[HSE06] C10H5FO3 (P-1): calculated minimum direct band gap = 2.92 eV, calculated band gap including spin-orbit coupling = 2.86 eV